Computed values

With PBE, we obtain for WHfO4 in Cmmm a formation energy of -2.51 eV per atom. Calculations on Al1 B1 P2 in P-6m2, #187 with rev-vdW-DF2 yield a formation energy of 0.41 eV per atom.